Computed values

According to r2SCAN+rVV10, orthorhombic tin antimonide (SnSb2) (Cmmm, orthorhombic) has a bulk modulus K of 60 GPa. At the r²SCAN level, AgMnO4 (I41/a) shows a bulk modulus K of 56 GPa. At the r²SCAN level, trigonal titanium niobium carbide (TiNb2C3) (P-3m1, trigonal) shows a bulk modulus K of 294 GPa. According to r²SCAN, cubic intermetallic Ti6PtPb (F4_132, cubic) has a bulk modulus K of 135 GPa. According to r²SCAN, trigonal scandium tungsten carbide (Sc2WC3) (P3_112, trigonal) has a bulk modulus K of 221 GPa. At the r²SCAN level, monoclinic ScSr2LiB4O10 (P2_1/c, monoclinic) shows a bulk modulus K of 92 GPa. According to r2SCAN+rVV10, monoclinic Al2Be3GeSe4 (C2, monoclinic) has a bulk modulus K of 71 GPa. According to GGA-PBEsol, orthorhombic potassium platinum iridium oxide (KPtIr2O6) (Cmmm, orthorhombic) has a bulk modulus K of 203 GPa. At the GGA-PBEsol level, cubic intermetallic OsIr3Al4 (Im-3m, cubic) shows a bulk modulus K of 251 GPa. At the r²SCAN level, hexagonal magnesium cobalt germanide (MgCo6Ge6) (P-62m, hexagonal) shows a bulk modulus K of 175 GPa. According to r2SCAN+rVV10, huntite-type YAB has a bulk modulus K of 209 GPa. According to r²SCAN, monoclinic U2MgLi6O7N2 (C2/m, monoclinic) has a bulk modulus K of 104 GPa. According to r²SCAN, hexagonal osmium technetium nitride (OsTc7N4) (P6_3/mmc, hexagonal) has a bulk modulus K of 374 GPa. At the r²SCAN level, monoclinic titanium palladium antimonide (Ti7Pd9Sb9) (C2, monoclinic) shows a bulk modulus K of 118 GPa. At the r²SCAN level, monoclinic cobalt ruthenium boride (Co3RuB5) (Cm, monoclinic) shows a bulk modulus K of 256 GPa. At the GGA-PBEsol level, hexagonal magnesium titanium carbide (MgTi2C) (P6_3/mmc, hexagonal) shows a bulk modulus K of 102 GPa.